Calculated properties

A neutral Ru-on-Fe antisite (site 1 of 3) in Sr4RuFe3O12 (P4/mmm) (40-atom cell, from the pure elements) was studied in DFT (r2SCAN) (remark: doubtful), where its formation energy equals 0.8 eV.
Within DFT (PBEsol), a neutral Al antisite on the La site (Al_La) in Al₃InPd₄La₂ (C222) (supercell size: 30 atoms, reference: pure elements) (remark: doubtful) is found to have a formation energy of 2.6 eV.
Within MACE-MPA-0 (machine-learned potential), a neutral In antisite on the Sc site (In_Sc) in In₂Pd₅Sc (I4/mmm) (supercell size: 32 atoms, reference: pure elements) is found to have a formation energy of 1.2 eV.
A neutral Ge antisite on the Sn site (Ge_Sn) in ordered Sn₀.₁₂₅Ge₀.₇₅Si₀.₁₂₅ (Amm2) (supercell size: 32 atoms, reference: pure elements) was studied in hybrid DFT (HSE06) (remark: doubtful: it includes the strain energy of another functional's geometry), where its formation energy equals -0.4 eV.
A neutral Si-on-Ge antisite (site 3 of 5) in Sn2Ge5Si (Pmm2) (32-atom cell, from the pure elements) was studied in optPBE-vdW (remark: doubtful: it includes the strain energy of another functional's geometry), where its formation energy equals 0.1 eV.
A neutral missing I atom (v_I) in a sheet of CdI₂ (iodine-rich, 36 atoms/cell) was studied in DFT (PBEsol), where its formation energy equals 2.6 eV.
Within r²SCAN-L, a neutral missing Mn atom (v_Mn) in MnCeSi (P4/nmm) (supercell size: 24 atoms, reference: pure elements) (remark: doubtful: it includes the strain energy of another functional's geometry) is found to have a formation energy of 1.0 eV.
A neutral missing Zr atom (v_Zr) (7-fold site) in Pb₃Zr₅Sb (P6₃/mcm) (supercell size: 36 atoms, reference: pure elements) was studied in DFT (PBEsol), where its formation energy equals 1.9 eV.
Within DFT (PBEsol), a neutral Ru antisite on the Ca site (Ru_Ca) in RuCa₆O₈ (I4/mmm) (supercell size: 30 atoms, reference: pure elements) is found to have a formation energy of 6.1 eV.
A neutral Ta-on-Cu antisite in TaIr2Cu (P4/mmm) (32-atom cell, from the pure elements) was studied in DFT (PBEsol), where its formation energy equals 0.0 eV.
Within PBEsol+D3(BJ), a neutral missing Cl atom (v_Cl) in Na₂H₄AlO₄Cl (P4/nmm) (supercell size: 48 atoms, reference: pure elements) (remark: doubtful: it includes the strain energy of another functional's geometry) is found to have a formation energy of 4.5 eV.
The neutral Sn self-interstitial (Snᵢ) in ordered Sn₀.₃₇₅Ge₀.₅₆₂₅Si₀.₀₆₂₅ (Cm) (supercell size: 32 atoms, reference: pure elements) was studied in rMS-RPBEl (remark: doubtful: it includes the strain energy of another functional's geometry), where its formation energy equals 1.7 eV.
Within hybrid DFT (HSE06), a neutral missing Nb atom (v_Nb) (site 2 of 2) in Nb₆O (C2/m) (niobium-rich, 28 atoms/cell) (remark: doubtful: it includes the strain energy of another functional's geometry) is found to have a formation energy of 3.5 eV.
A neutral missing Pd atom (v_Pd) in SnAuPd₂ (P4/mmm) (supercell size: 32 atoms, reference: pure elements) was studied in DFT (PBEsol), where its formation energy equals 0.9 eV.
Within DFT (PBEsol), a neutral V vacancy (site 3 of 3) in HfV3Al2C2 (P3m1) (32-atom cell, from the pure elements) is found to have a formation energy of 4.1 eV.
A neutral Ti antisite on the Nb site (Ti_Nb) (8-fold site) in PdNb₃Ti₄ (Pmmm) (supercell size: 32 atoms, reference: pure elements) was studied in vdW-DF2 (remark: doubtful: it includes the strain energy of another functional's geometry), where its formation energy equals -0.1 eV.